Q: What does DFT-r2SCAN give for LaMnBiO6 [P312] (remark: not the ground state)?
A: The net spin moment is 0.33 Bohr magnetons per atom.